## Sr-Pd-Ga compound Sr2PdGa (No. 38), (001) facet
r2SCAN+rVV10 results
γ_surf: 0.49 J m⁻²

## zirconium tantalum carbide (ZrTaC2) (No. 166), (10-14) facet
LDA results
γ_surf: 1.92 J m⁻²